Calculations on AuInSn (P2/m) with DFT-PBEsol yield an average Au-site bond length (11 nearest neighbors) of 3.016 Å.